{"compound": "KTaW2O9", "space_group": "P3m1", "method": "DFT-r2SCAN", "D_calc [g/cm^3]": 6.90, "energy relative to competing phases [meV atom⁻¹]": 48, "E_coh per atom [eV/atom]": 6.40}
{"compound": "NaInO2", "space_group": "P63/mmc", "method": "DFT-r2SCAN", "D_calc [g/cm^3]": 5.63, "energy relative to competing phases [meV atom⁻¹]": 24, "E_coh per atom [eV/atom]": 4.15}
{"compound": "CaSnS2", "space_group": "#166", "method": "r2SCAN+rVV10", "D_calc [g/cm^3]": 3.86, "E_coh per atom [eV/atom]": 4.37}
{"compound": "TlTeO2F", "space_group": "#8", "method": "DFT-r2SCAN", "D_calc [g/cm^3]": 6.31, "energy relative to competing phases [meV atom⁻¹]": 95, "E_coh per atom [eV/atom]": 3.48}
{"compound": "ScCuBe", "space_group": "#187", "method": "DFT-r2SCAN", "D_calc [g/cm^3]": 4.44, "energy relative to competing phases [meV atom⁻¹]": 106, "E_coh per atom [eV/atom]": 4.05, "DOS at the Fermi level [per eV per atom]": 0.76}
{"compound": "RbOsP", "space_group": "#129", "method": "r2SCAN+rVV10", "D_calc [g/cm^3]": 5.67, "E_coh per atom [eV/atom]": 4.72}
{"compound": "Th2(CN2)N2", "space_group": "#64", "method": "DFT-PBEsol", "D_calc [g/cm^3]": 8.89}
{"compound": "Na4Cr2O8·3H2O", "space_group": "#43", "method": "DFT-r2SCAN", "D_calc [g/cm^3]": 2.49, "energy relative to competing phases [meV atom⁻¹]": -2, "E_coh per atom [eV/atom]": 4.13}